Simulation summary

CaZnP (C2/m)
functional: r2SCAN
formation energy from the elements: -0.90 eV atom⁻¹

CeTi2O5 (P-1)
functional: r2SCAN+U
formation energy from the elements: -3.42 eV atom⁻¹

ZnNiMnO4 (P4122)
functional: r2SCAN+U
formation energy from the elements: -1.71 eV atom⁻¹

Ba₄BiAsO (Cmcm)
functional: r2SCAN+rVV10
formation energy from the elements: -1.75 eV atom⁻¹

CdGe₃Br₈ (R-3m)
functional: r2SCAN+rVV10
formation energy from the elements: -0.67 eV atom⁻¹

BaMg₂Zn₄Al (R-3m)
functional: r2SCAN
formation energy from the elements: -0.09 eV atom⁻¹

Ca₄InSb (P4/mmm)
functional: r2SCAN
formation energy from the elements: -0.74 eV atom⁻¹

BiAuSe (P3m1)
functional: r2SCAN+rVV10
formation energy from the elements: -0.15 eV atom⁻¹